DFT results

TiPt2Al (P4/mmm, No. 123) was studied in DFT-HSE06 (remark: without LO-TO splitting), where its top zone-centre optical mode equals 364 1/cm.